a single Mo atom adsorbed on the Pt(111) surface at a biaxial tensile strain of 1.5% was studied in DFT (PBEsol), where its shortest adatom–Pt bond length at the global-minimum site equals 2.32 angstrom, its height above the topmost atom of the clean surface at the most stable adsorption site equals 1.46 angstrom, its Bader charge at the most stable site equals 0.98 e, its abs(μ_spin) on the adatom (Hirshfeld, lowest site) equals 0.00 μB and its energy in the hcp hollow less that in the fcc hollow equals 0.114 eV.